Relaxed structures from a DFT study of Al on Si's site at the Si core of the basal 90° Shockley partial in SiC (P63mc)

They can include metastable forms and reference structures, such as a clean host or a free molecule. Learned potentials proposed many of the starting structures, and made any amorphous part.

The defect in the dipole's cell (AlC448Si447, charge +1), relaxed in r2SCAN:
896
Lattice="19.5304 -20.1947 -1.4829 17.7455 20.1947 1.5496 0 0 12.3107" pbc="T T T"
C 7.01 -2.979 -0.082
Si 5.332 -2.254 -0.097
C 19.107 -17.969 -0.008
Si 20.906 -17.344 -0.017
C 20.986 -15.451 0.002
C 15.691 -15.423 0.011
Si 17.466 -14.798 0.01
Si 22.78 -14.828 0.003
C 17.5 -12.906 0.024
C 22.816 -12.923 0.025
Si 15.738 -12.271 0.027
Si 21.044 -12.286 0.026
Si 26.39 -12.32 0.045
C 10.429 -10.41 0.03
C 15.736 -10.393 0.039
C 21.052 -10.391 0.04
C 26.399 -10.402 0.049
Si 13.963 -9.774 0.04
Si 19.273 -9.758 0.042
Si 24.62 -9.753 0.045
C 8.647 -7.95 0.007
Si 10.419 -7.354 0.04
C 31.815 -5.332 0.042
Si 6.933 -4.852 -0.03
Si 28.194 -4.602 0.049
C 33.741 -2.817 0.021
C 28.213 -2.638 0.038
Si 31.976 -2.166 0.023
C 13.941 -7.897 0.053
C 19.25 -7.863 0.056
C 24.616 -7.835 0.054
C 29.973 -7.836 0.055
Si 15.696 -7.256 0.059
Si 21.022 -7.231 0.057
Si 26.4 -7.188 0.056
C 10.412 -5.506 0.062
C 15.644 -5.373 0.078
C 20.969 -5.339 0.069
C 26.39 -5.265 0.061
Si 12.138 -4.817 0.082
Si 17.391 -4.727 0.077
Si 22.738 -4.695 0.068
C 12.084 -2.932 0.126
C 17.278 -2.835 0.093
C 22.627 -2.799 0.08
Si 15.482 -2.218 0.11
Si 20.799 -2.191 0.083
Si 26.314 -2.089 0.07
C 15.26 -0.333 0.136
C 20.603 -0.305 0.089
C 26.169 -0.178 0.102
Si 18.784 0.324 0.097
Si 24.155 0.404 0.087
Si 10.32 -2.407 0.155
Si 13.431 0.279 0.189
C 9.898 -0.574 0.452
C 8.31 -0.559 1.103
Si 7.89 -2.392 1.443
C 2.928 -0.319 1.429
Si 4.76 0.292 1.375
C 4.94 2.182 1.438
Si 6.781 2.766 1.442
Si 18.25 -17.328 1.532
C 23.659 -15.473 1.538
C 18.33 -15.439 1.546
Si 20.114 -14.81 1.544
Si 7.766 -7.349 1.54
C 7.778 -5.494 1.523
C 4.433 -2.875 1.454
Si 2.71 -2.214 1.463
C 29.706 -0.262 1.549
C 34.888 -0.292 1.546
Si 36.689 0.335 1.535
Si 31.442 0.369 1.537
Si 33.361 2.886 1.55
C 6.822 4.674 1.496
Si 10.43 10.429 1.545
C 15.796 12.312 1.535
C 21.098 12.285 1.537
Si 17.582 12.932 1.533
Si 22.87 12.888 1.537
Si 12.242 12.963 1.536
C 17.639 14.826 1.515
C 22.906 14.764 1.515
Si 14.099 15.478 1.519
Si 19.432 15.451 1.508
C 19.549 17.35 1.48
Si 17.807 17.994 1.489
Si 14.836 -14.768 1.551
C 14.859 -12.889 1.564
C 20.152 -12.913 1.561
C 25.489 -12.949 1.577
Si 13.093 -12.265 1.565
Si 18.385 -12.279 1.564
Si 23.714 -12.298 1.568
C 13.089 -10.401 1.576
C 18.389 -10.392 1.578
C 23.725 -10.392 1.58
Si 11.313 -9.802 1.572
Si 16.614 -9.761 1.58
Si 21.943 -9.755 1.581
Si 27.292 -9.755 1.591
C 11.302 -7.942 1.58
C 16.588 -7.873 1.595
C 21.929 -7.85 1.593
C 27.296 -7.827 1.593
Si 13.053 -7.294 1.594
Si 18.351 -7.241 1.597
Si 23.708 -7.211 1.594
Si 29.081 -7.186 1.593
C 13.019 -5.422 1.617
C 18.295 -5.354 1.612
C 23.671 -5.308 1.601
C 29.098 -5.253 1.589
Si 9.541 -4.916 1.602
Si 14.752 -4.75 1.622
Si 20.053 -4.714 1.609
Si 30.931 -4.68 1.581
Si 25.453 -4.645 1.597
C 14.652 -2.858 1.648
C 19.935 -2.821 1.618
C 31.019 -2.786 1.568
C 25.381 -2.73 1.598
Si 18.127 -2.202 1.629
Si 23.512 -2.16 1.607
Si 34.671 -2.189 1.558
Si 29.239 -2.079 1.571
C 17.93 -0.316 1.637
C 23.302 -0.275 1.609
Si 21.456 0.342 1.613
C 10.514 2.085 1.646
C 15.945 2.202 1.635
C 21.264 2.229 1.609
C 31.588 2.268 1.55
C 26.432 2.402 1.62
Si 12.308 2.769 1.641
Si 17.708 2.838 1.618
Si 22.997 2.879 1.608
Si 28.167 3.039 1.567
C 12.24 4.672 1.599
C 17.62 4.726 1.595
C 22.929 4.76 1.588
C 28.179 4.885 1.573
Si 8.63 5.284 1.561
Si 14.024 5.331 1.595
Si 19.384 5.365 1.589
Si 24.667 5.439 1.583
Si 29.948 5.461 1.567
C 8.638 7.216 1.554
C 13.995 7.239 1.574
C 19.343 7.258 1.573
C 24.645 7.306 1.574
C 29.956 7.327 1.575
Si 12.207 7.862 1.567
Si 17.561 7.88 1.571
Si 22.87 7.897 1.572
Si 28.181 7.931 1.576
C 12.209 9.776 1.551
C 17.551 9.772 1.556
C 22.856 9.768 1.56
Si 15.776 10.407 1.552
Si 21.088 10.398 1.554
Si 26.396 10.383 1.567
C 9.557 -3.087 1.666
Si 12.868 -2.259 1.674
Si 16.112 0.31 1.662
C 12.58 -0.377 1.755
Si 26.694 0.574 1.831
Si 10.708 0.186 1.889
Si 7.494 0.206 2.751
C 5.619 -0.361 2.885
Si 28.852 0.55 2.937
Si 6.934 -4.852 3.047
C 7.01 -2.979 2.996
Si 5.332 -2.254 2.981
Si 2.075 0.321 2.98
C 7.688 2.104 2.97
C 2.242 2.212 2.999
Si 4.06 2.825 2.986
Si 5.933 5.33 3.037
Si 22.068 15.422 3.046
C 16.894 17.363 3.035
C 19.104 -17.967 3.07
Si 20.907 -17.343 3.06
C 20.986 -15.451 3.079
C 15.691 -15.419 3.088
Si 17.467 -14.795 3.086
Si 22.78 -14.828 3.08
C 17.501 -12.904 3.101
C 22.816 -12.923 3.102
Si 15.739 -12.269 3.104
Si 21.044 -12.286 3.102
Si 26.39 -12.32 3.123
C 10.429 -10.413 3.109
C 15.737 -10.393 3.117
C 21.052 -10.391 3.116
C 26.398 -10.402 3.126
Si 13.963 -9.774 3.118
Si 19.273 -9.758 3.119
Si 24.619 -9.753 3.122
C 8.648 -7.95 3.084
C 13.941 -7.897 3.131
C 19.25 -7.862 3.132
C 24.614 -7.836 3.131
C 29.973 -7.835 3.133
Si 10.42 -7.354 3.117
Si 15.696 -7.256 3.137
Si 21.021 -7.231 3.133
Si 26.397 -7.187 3.131
C 10.412 -5.506 3.14
C 20.968 -5.339 3.144
C 26.381 -5.264 3.134
C 31.811 -5.324 3.126
Si 22.737 -4.695 3.14
Si 28.177 -4.592 3.121
C 22.626 -2.798 3.14
C 33.735 -2.814 3.103
C 28.17 -2.618 3.106
Si 31.969 -2.158 3.101
C 32.257 -0.267 3.085
Si 34.043 0.353 3.08
C 34.208 2.242 3.087
C 29.018 2.403 3.092
Si 9.549 2.691 3.138
Si 20.364 2.851 3.148
Si 25.561 2.989 3.145
Si 30.771 2.954 3.086
C 9.531 4.625 3.117
C 14.94 4.71 3.138
C 20.282 4.737 3.13
C 25.546 4.844 3.125
C 30.817 4.823 3.101
Si 11.324 5.295 3.129
Si 16.713 5.353 3.131
Si 22.035 5.382 3.126
Si 27.3 5.48 3.11
C 11.313 7.219 3.109
C 16.674 7.252 3.113
C 21.999 7.267 3.113
C 27.295 7.336 3.114
Si 9.532 7.86 3.094
Si 14.887 7.872 3.11
Si 20.221 7.884 3.11
Si 25.519 7.917 3.114
C 9.537 9.782 3.083
C 14.884 9.772 3.094
C 20.207 9.768 3.096
C 25.51 9.775 3.107
Si 13.106 10.412 3.09
Si 18.437 10.404 3.092
Si 23.737 10.388 3.097
C 13.126 12.324 3.078
C 18.454 12.301 3.075
C 23.738 12.26 3.081
Si 14.918 12.942 3.075
Si 20.232 12.919 3.072
C 14.973 14.84 3.062
C 20.285 14.809 3.052
Si 16.776 15.464 3.054
C 15.644 -5.373 3.156
Si 12.139 -4.817 3.16
Si 17.392 -4.726 3.154
C 12.084 -2.932 3.204
C 17.279 -2.834 3.169
Si 10.32 -2.407 3.233
Si 15.483 -2.218 3.187
Si 20.797 -2.188 3.151
Si 26.228 -2.089 3.16
C 15.26 -0.333 3.212
C 20.598 -0.303 3.151
Si 18.781 0.324 3.166
Si 24.052 0.369 3.193
C 13.25 2.171 3.191
C 18.614 2.215 3.157
C 23.868 2.26 3.152
Si 15.024 2.818 3.17
C 25.836 -0.232 3.258
Si 13.432 0.279 3.265
C 9.899 -0.574 3.53
C 8.31 -0.559 4.181
C 4.435 -2.875 4.532
Si 7.89 -2.391 4.521
Si 2.712 -2.214 4.541
C 2.931 -0.318 4.507
Si 4.762 0.292 4.453
C 4.94 2.182 4.516
Si 6.782 2.766 4.519
Si 18.257 -17.322 4.61
C 23.659 -15.473 4.615
C 18.331 -15.435 4.624
Si 14.835 -14.765 4.626
Si 20.117 -14.808 4.621
C 14.858 -12.888 4.641
C 20.153 -12.911 4.638
Si 13.092 -12.266 4.644
Si 18.387 -12.277 4.641
Si 23.714 -12.298 4.646
Si 11.313 -9.802 4.649
Si 7.766 -7.349 4.617
C 7.779 -5.494 4.601
C 30.982 -2.758 4.643
Si 34.654 -2.187 4.639
Si 29.186 -2.072 4.629
C 34.87 -0.289 4.626
C 29.611 -0.208 4.551
Si 36.688 0.338 4.615
Si 31.391 0.399 4.581
C 31.59 2.279 4.623
Si 33.364 2.893 4.621
Si 28.162 3.032 4.627
C 6.823 4.674 4.574
C 28.18 4.875 4.641
Si 8.63 5.284 4.638
Si 29.949 5.46 4.639
C 8.638 7.216 4.632
Si 12.207 7.862 4.646
Si 17.56 7.88 4.649
C 12.208 9.776 4.631
C 17.55 9.772 4.634
C 22.857 9.766 4.638
Si 10.43 10.43 4.622
Si 15.776 10.408 4.631
Si 21.088 10.397 4.632
Si 26.397 10.383 4.645
C 15.796 12.312 4.618
C 21.098 12.284 4.614
Si 17.582 12.932 4.613
Si 22.87 12.888 4.615
Si 12.24 12.967 4.616
C 17.639 14.827 4.597
C 22.906 14.764 4.593
Si 14.097 15.481 4.599
Si 19.432 15.452 4.588
C 19.549 17.35 4.561
Si 17.806 17.995 4.57
C 18.003 19.892 4.555
C 25.489 -12.949 4.655
C 13.088 -10.403 4.654
C 18.389 -10.391 4.655
C 23.724 -10.394 4.657
Si 16.614 -9.76 4.658
Si 21.941 -9.757 4.658
Si 27.29 -9.755 4.668
C 11.302 -7.942 4.657
C 16.588 -7.872 4.673
C 21.924 -7.855 4.67
C 27.292 -7.827 4.669
Si 13.054 -7.294 4.671
Si 18.351 -7.241 4.674
Si 23.701 -7.218 4.671
Si 29.077 -7.183 4.667
C 13.019 -5.422 4.694
C 18.295 -5.353 4.689
C 23.656 -5.32 4.678
C 29.087 -5.251 4.66
Si 9.542 -4.916 4.68
Si 14.753 -4.75 4.699
Si 20.053 -4.714 4.686
Si 25.432 -4.666 4.673
Si 30.914 -4.664 4.657
C 9.557 -3.087 4.743
C 14.654 -2.857 4.726
C 19.938 -2.82 4.693
C 25.326 -2.77 4.673
Si 18.128 -2.2 4.706
Si 23.472 -2.164 4.687
C 17.929 -0.315 4.712
C 23.198 -0.285 4.706
Si 16.112 0.31 4.738
Si 21.409 0.337 4.702
C 10.514 2.085 4.724
C 15.943 2.202 4.712
C 21.251 2.229 4.691
C 26.42 2.405 4.674
Si 12.308 2.768 4.719
Si 17.705 2.837 4.695
Si 22.987 2.878 4.687
C 12.241 4.671 4.677
C 17.619 4.726 4.673
C 22.925 4.76 4.669
Si 14.024 5.331 4.673
Si 19.382 5.365 4.666
Si 24.666 5.43 4.668
C 13.995 7.239 4.652
C 19.342 7.258 4.651
C 24.646 7.299 4.656
C 29.956 7.325 4.652
Si 22.87 7.895 4.651
Si 28.18 7.926 4.654
Si 12.869 -2.259 4.752
C 12.582 -0.376 4.833
Si 26.581 0.555 4.826
Si 10.709 0.186 4.967
Si 7.495 0.206 5.828
Si 28.7 0.583 5.946
C 5.62 -0.36 5.962
C 7.688 2.104 6.048
C 19.105 -17.965 6.147
Si 20.908 -17.342 6.137
Si 6.934 -4.852 6.125
C 7.011 -2.979 6.073
Si 5.333 -2.254 6.058
Si 2.078 0.322 6.055
C 2.243 2.213 6.076
Si 4.06 2.826 6.064
Si 30.763 2.959 6.146
Si 5.933 5.33 6.114
C 14.967 14.847 6.145
C 20.287 14.808 6.13
Si 22.069 15.422 6.124
Si 16.772 15.466 6.134
C 16.883 17.367 6.117
C 15.696 -15.4 6.168
C 20.986 -15.45 6.157
Si 17.475 -14.786 6.166
Si 22.781 -14.827 6.158
C 17.503 -12.899 6.179
C 22.816 -12.923 6.18
Si 15.739 -12.268 6.182
Si 21.044 -12.286 6.181
Si 26.39 -12.319 6.2
C 10.43 -10.414 6.185
C 15.737 -10.392 6.194
C 21.051 -10.392 6.195
C 26.397 -10.402 6.204
Si 13.963 -9.774 6.195
Si 19.272 -9.758 6.197
Si 24.616 -9.756 6.2
C 8.648 -7.95 6.162
C 13.941 -7.897 6.208
C 19.248 -7.863 6.211
C 24.608 -7.841 6.208
C 29.968 -7.827 6.211
Si 10.42 -7.354 6.195
Si 15.696 -7.255 6.214
Si 21.019 -7.233 6.211
Si 26.39 -7.195 6.209
C 10.412 -5.506 6.217
C 15.645 -5.372 6.234
C 20.964 -5.341 6.223
C 26.365 -5.279 6.211
C 31.79 -5.291 6.211
Si 12.139 -4.816 6.237
Si 17.393 -4.725 6.232
Si 22.732 -4.701 6.221
Si 28.153 -4.605 6.186
C 17.282 -2.832 6.248
C 22.614 -2.806 6.229
C 33.696 -2.792 6.186
C 28.103 -2.655 6.15
Si 20.788 -2.188 6.236
Si 26.177 -2.117 6.206
Si 31.909 -2.144 6.19
C 20.568 -0.305 6.242
C 32.171 -0.245 6.158
Si 34.055 0.374 6.155
C 18.607 2.215 6.237
C 23.869 2.255 6.227
C 34.206 2.255 6.167
C 29.013 2.396 6.158
Si 9.549 2.691 6.216
Si 15.024 2.818 6.249
Si 20.356 2.852 6.226
Si 25.58 2.952 6.223
C 9.531 4.624 6.195
C 14.94 4.71 6.217
C 20.278 4.738 6.209
C 25.553 4.817 6.21
C 30.814 4.821 6.178
Si 11.324 5.295 6.207
Si 16.713 5.353 6.21
Si 22.03 5.383 6.204
Si 27.304 5.461 6.19
C 11.313 7.218 6.186
C 16.673 7.252 6.191
C 21.997 7.268 6.191
C 27.297 7.322 6.192
Si 9.532 7.861 6.172
Si 14.886 7.873 6.188
Si 20.22 7.884 6.188
Si 25.521 7.914 6.191
C 9.537 9.784 6.161
C 14.881 9.774 6.172
C 20.207 9.768 6.173
C 25.512 9.773 6.184
Si 13.104 10.417 6.17
Si 18.438 10.404 6.17
Si 23.738 10.386 6.175
C 13.122 12.335 6.162
C 18.456 12.301 6.153
C 23.739 12.259 6.158
Si 14.916 12.947 6.155
Si 20.233 12.918 6.15
C 12.085 -2.932 6.282
Si 10.321 -2.407 6.31
Si 15.485 -2.217 6.266
C 15.264 -0.332 6.291
C 25.761 -0.26 6.27
Si 13.433 0.279 6.344
Si 18.768 0.323 6.251
Si 24 0.361 6.252
C 13.25 2.171 6.269
C 9.899 -0.574 6.607
C 8.311 -0.559 7.258
Si 4.762 0.292 7.53
C 4.435 -2.876 7.609
Si 7.891 -2.391 7.599
Si 2.712 -2.214 7.618
C 2.931 -0.318 7.584
C 4.94 2.183 7.593
Si 6.782 2.766 7.597
C 19.549 17.35 7.638
Si 17.807 17.996 7.646
C 18.007 19.893 7.629
Si 18.259 -17.321 7.692
C 23.659 -15.473 7.693
C 18.332 -15.434 7.702
Si 14.837 -14.763 7.714
Si 20.117 -14.808 7.701
C 14.859 -12.887 7.72
C 20.153 -12.911 7.717
C 25.489 -12.949 7.733
Si 13.092 -12.265 7.721
Si 18.387 -12.277 7.722
Si 23.714 -12.299 7.724
C 13.088 -10.402 7.73
C 18.389 -10.391 7.734
C 23.723 -10.395 7.736
Si 11.313 -9.802 7.726
Si 16.614 -9.761 7.737
Si 21.941 -9.758 7.736
Si 27.289 -9.755 7.746
C 11.302 -7.942 7.734
C 21.923 -7.855 7.748
C 27.289 -7.827 7.748
Si 7.766 -7.349 7.695
Si 13.054 -7.294 7.749
Si 23.7 -7.22 7.75
Si 29.071 -7.179 7.746
C 7.779 -5.494 7.678
C 29.065 -5.24 7.74
Si 30.869 -4.62 7.736
C 30.873 -2.648 7.725
Si 34.656 -2.184 7.71
Si 28.937 -2.041 7.728
C 34.876 -0.283 7.692
C 28.526 -0.172 7.706
Si 36.694 0.339 7.686
Si 31.666 0.537 7.702
C 26.477 2.295 7.745
C 31.597 2.341 7.711
Si 33.399 2.93 7.709
Si 28.184 2.994 7.721
C 6.823 4.674 7.651
C 22.923 4.76 7.743
C 28.183 4.848 7.724
Si 8.63 5.284 7.716
Si 19.382 5.365 7.746
Si 24.664 5.432 7.736
Si 29.948 5.451 7.723
C 8.637 7.216 7.71
C 13.994 7.239 7.73
C 19.341 7.258 7.729
C 24.644 7.3 7.729
C 29.955 7.319 7.731
Si 12.206 7.862 7.723
Si 17.56 7.88 7.727
Si 22.869 7.895 7.727
Si 28.18 7.925 7.729
C 12.206 9.777 7.708
C 17.55 9.772 7.711
C 22.857 9.766 7.715
Si 10.429 10.434 7.7
Si 15.776 10.408 7.708
Si 21.089 10.397 7.71
Si 26.398 10.382 7.722
C 15.798 12.313 7.694
C 21.099 12.284 7.692
Si 17.583 12.932 7.69
Si 22.871 12.887 7.692
Si 12.232 12.983 7.698
C 17.64 14.827 7.673
C 22.907 14.764 7.671
Si 14.082 15.495 7.679
Si 19.433 15.452 7.665
C 16.588 -7.873 7.751
Si 18.351 -7.241 7.753
C 13.019 -5.422 7.772
C 18.295 -5.354 7.768
C 23.656 -5.321 7.759
Si 9.542 -4.916 7.758
Si 14.753 -4.75 7.777
Si 20.053 -4.714 7.767
Si 25.433 -4.67 7.757
C 9.558 -3.087 7.821
C 14.654 -2.857 7.804
C 19.938 -2.82 7.78
C 25.334 -2.77 7.766
Si 12.869 -2.259 7.829
Si 18.128 -2.2 7.788
Si 23.472 -2.167 7.771
C 17.928 -0.315 7.8
C 23.185 -0.289 7.784
Si 16.112 0.31 7.822
Si 21.403 0.336 7.782
Si 26.616 0.402 7.757
C 10.514 2.085 7.802
C 15.943 2.202 7.792
C 21.248 2.228 7.766
Si 12.308 2.768 7.797
Si 17.705 2.837 7.776
Si 22.983 2.878 7.757
C 12.241 4.671 7.755
C 17.619 4.726 7.752
Si 14.024 5.331 7.751
C 12.582 -0.376 7.911
Si 10.709 0.186 8.045
Si 7.495 0.206 8.906
C 5.62 -0.36 9.04
Si 5.333 -2.254 9.136
Si 2.077 0.322 9.132
C 7.688 2.104 9.126
Si 4.06 2.826 9.141
C 19.107 -17.967 9.225
Si 20.908 -17.343 9.216
C 20.986 -15.451 9.235
C 15.691 -15.42 9.247
Si 17.467 -14.795 9.246
Si 22.781 -14.828 9.237
C 8.647 -7.95 9.239
Si 6.934 -4.852 9.203
C 7.011 -2.979 9.151
C 33.706 -2.798 9.244
Si 31.925 -2.148 9.245
C 32.229 -0.25 9.222
Si 34.075 0.372 9.236
C 2.243 2.213 9.153
C 34.21 2.255 9.245
Si 5.934 5.33 9.192
Si 9.532 7.861 9.249
C 9.536 9.784 9.238
C 14.881 9.774 9.249
Si 13.104 10.417 9.244
Si 18.438 10.404 9.247
C 13.123 12.333 9.23
C 18.456 12.301 9.23
C 23.739 12.259 9.236
Si 14.916 12.948 9.228
Si 20.234 12.918 9.227
C 14.967 14.849 9.214
C 20.287 14.808 9.207
Si 22.069 15.422 9.201
Si 16.773 15.467 9.208
C 16.882 17.369 9.188
C 17.501 -12.905 9.257
C 22.816 -12.923 9.259
Si 15.738 -12.27 9.262
Si 21.044 -12.286 9.259
Si 26.39 -12.32 9.278
C 10.429 -10.412 9.262
C 15.737 -10.393 9.273
C 21.052 -10.392 9.273
C 26.398 -10.403 9.282
Si 13.963 -9.774 9.273
Si 19.273 -9.758 9.276
Si 24.617 -9.756 9.278
C 13.941 -7.897 9.286
C 19.249 -7.863 9.289
C 24.609 -7.841 9.287
C 29.969 -7.83 9.284
Si 10.42 -7.354 9.272
Si 15.696 -7.256 9.292
Si 21.021 -7.232 9.29
Si 26.39 -7.195 9.29
C 10.412 -5.506 9.295
C 15.645 -5.373 9.311
C 20.968 -5.34 9.303
C 26.367 -5.278 9.298
C 31.796 -5.299 9.259
Si 12.139 -4.817 9.315
Si 17.392 -4.726 9.311
Si 22.736 -4.698 9.304
Si 28.156 -4.614 9.295
C 17.28 -2.834 9.327
C 22.627 -2.8 9.321
C 28.111 -2.671 9.31
Si 15.483 -2.218 9.344
Si 20.797 -2.189 9.321
Si 26.197 -2.119 9.315
C 20.592 -0.304 9.336
C 25.81 -0.257 9.29
Si 18.778 0.323 9.338
Si 24.035 0.364 9.297
C 13.25 2.171 9.347
C 18.613 2.215 9.318
C 23.876 2.255 9.287
C 29.02 2.411 9.278
Si 9.549 2.691 9.293
Si 15.024 2.818 9.327
Si 20.363 2.851 9.306
Si 25.582 2.959 9.266
Si 30.769 2.965 9.281
C 9.531 4.624 9.272
C 14.939 4.71 9.295
C 20.281 4.737 9.288
C 25.554 4.821 9.261
C 30.816 4.826 9.264
Si 11.323 5.295 9.284
Si 16.713 5.354 9.288
Si 22.034 5.382 9.281
Si 27.304 5.469 9.26
C 11.312 7.218 9.264
C 16.673 7.253 9.269
C 21.999 7.267 9.268
C 27.297 7.328 9.264
Si 14.886 7.873 9.266
Si 20.221 7.884 9.266
Si 25.521 7.915 9.265
C 20.208 9.768 9.251
C 25.512 9.774 9.261
Si 23.738 10.387 9.252
C 12.084 -2.932 9.359
Si 10.32 -2.407 9.388
C 15.261 -0.333 9.37
Si 13.432 0.279 9.422
Si 28.757 0.592 9.446
C 9.899 -0.574 9.685
C 8.31 -0.559 10.336
Si 4.761 0.292 10.608
C 4.434 -2.875 10.687
Si 7.89 -2.391 10.676
Si 2.711 -2.214 10.695
C 2.93 -0.318 10.661
C 29.728 -0.289 10.692
Si 26.663 0.593 10.697
C 4.94 2.182 10.671
Si 6.782 2.766 10.675
C 6.822 4.674 10.729
C 17.64 14.827 10.748
C 22.907 14.764 10.748
Si 14.086 15.491 10.747
Si 19.433 15.452 10.741
C 19.549 17.35 10.713
Si 17.807 17.996 10.721
C 18.005 19.893 10.704
Si 18.252 -17.329 10.769
C 23.659 -15.473 10.771
C 18.331 -15.439 10.779
Si 14.832 -14.772 10.789
Si 20.115 -14.81 10.778
C 14.857 -12.891 10.797
C 20.152 -12.912 10.795
C 25.489 -12.949 10.81
Si 13.093 -12.263 10.8
Si 18.386 -12.279 10.798
Si 23.714 -12.298 10.802
C 13.089 -10.4 10.809
C 18.389 -10.392 10.812
C 23.724 -10.394 10.815
Si 11.313 -9.802 10.804
Si 16.614 -9.761 10.814
Si 21.942 -9.756 10.815
Si 27.291 -9.756 10.824
C 11.302 -7.942 10.812
C 16.588 -7.873 10.829
C 21.927 -7.852 10.826
C 27.294 -7.829 10.826
Si 7.766 -7.349 10.772
Si 13.053 -7.294 10.826
Si 18.351 -7.241 10.83
Si 23.705 -7.215 10.828
Si 29.08 -7.188 10.826
C 7.778 -5.494 10.756
C 13.019 -5.422 10.85
C 18.295 -5.354 10.846
C 23.665 -5.314 10.839
C 29.095 -5.261 10.82
Si 9.541 -4.916 10.835
Si 20.053 -4.715 10.844
Si 25.445 -4.656 10.845
Si 30.927 -4.681 10.815
C 31.011 -2.787 10.801
Si 34.659 -2.189 10.784
Si 29.228 -2.1 10.786
C 34.88 -0.29 10.771
Si 36.692 0.337 10.764
Si 31.442 0.381 10.787
C 21.267 2.229 10.845
C 31.59 2.272 10.796
C 26.421 2.422 10.816
Si 23.003 2.877 10.831
Si 33.365 2.891 10.796
Si 28.16 3.054 10.812
C 12.24 4.671 10.832
C 17.62 4.726 10.83
C 22.932 4.758 10.82
C 28.178 4.893 10.802
Si 8.63 5.284 10.793
Si 14.024 5.331 10.828
Si 19.383 5.365 10.823
Si 24.674 5.425 10.811
Si 29.948 5.465 10.805
C 8.637 7.216 10.787
C 13.994 7.239 10.807
C 19.342 7.258 10.807
C 24.649 7.296 10.805
C 29.957 7.329 10.809
Si 12.206 7.862 10.8
Si 17.56 7.88 10.805
Si 22.873 7.893 10.804
Si 28.18 7.927 10.807
C 12.206 9.777 10.783
C 17.55 9.772 10.789
C 22.858 9.765 10.793
Si 10.429 10.433 10.776
Si 15.776 10.408 10.784
Si 21.089 10.397 10.787
Si 26.397 10.383 10.799
C 15.797 12.313 10.768
C 21.099 12.283 10.77
Si 17.583 12.932 10.766
Si 22.871 12.888 10.77
Si 12.234 12.979 10.76
Si 14.752 -4.75 10.855
C 9.557 -3.087 10.899
C 14.652 -2.858 10.882
C 19.937 -2.822 10.857
C 25.36 -2.746 10.87
Si 12.868 -2.259 10.907
Si 18.128 -2.202 10.866
Si 23.502 -2.163 10.861
C 17.929 -0.317 10.878
C 23.29 -0.277 10.878
Si 16.112 0.31 10.899
Si 21.451 0.341 10.87
C 10.514 2.084 10.88
C 15.945 2.202 10.869
Si 12.308 2.768 10.874
Si 17.707 2.838 10.853
C 12.581 -0.377 10.989
Si 10.708 0.186 11.122
Si 7.494 0.206 11.984
C 5.619 -0.361 12.118
Si 2.075 0.321 12.21
C 7.688 2.104 12.203
C 2.243 2.212 12.231
Si 4.06 2.825 12.219
C 32.269 -0.273 12.31
Si 34.052 0.35 12.32
Al 28.938 0.491 12.276
C 34.212 2.24 12.323
C 28.971 2.424 12.333
Si 30.746 2.941 12.335
C 30.811 4.817 12.338
Si 5.933 5.33 12.27
Si 27.304 5.483 12.347
C 11.313 7.218 12.341
C 16.674 7.253 12.346
C 22 7.266 12.345
C 27.297 7.338 12.347
Si 9.532 7.861 12.326
Si 14.886 7.873 12.343
Si 20.222 7.884 12.343
Si 25.52 7.917 12.344
C 9.537 9.784 12.316
C 14.882 9.774 12.326
C 20.208 9.768 12.328
C 25.51 9.776 12.338
Si 13.104 10.416 12.319
Si 18.438 10.404 12.324
Si 23.737 10.388 12.33
C 13.122 12.332 12.303
C 18.455 12.301 12.307
C 23.738 12.26 12.314
Si 14.916 12.945 12.303
Si 20.233 12.918 12.305
C 14.968 14.845 12.286
C 20.286 14.808 12.284
Si 22.069 15.422 12.279
Si 16.774 15.465 12.283
C 16.886 17.365 12.262
C 13.25 2.171 12.425
C 18.617 2.215 12.392
C 23.89 2.268 12.378
Si 9.548 2.691 12.371
Si 15.024 2.818 12.404
Si 20.368 2.852 12.381
Si 25.585 2.979 12.374
C 9.531 4.624 12.35
C 14.94 4.71 12.372
C 20.283 4.737 12.363
C 25.556 4.837 12.358
Si 11.323 5.295 12.362
Si 16.713 5.354 12.365
Si 22.037 5.381 12.358
C 18.004 19.892 13.783
